Calculated properties

compound  case  method  surface formation energy [J/m²]
half-Heusler PtHoSb  (1 0 0) surface  r2SCAN  1.25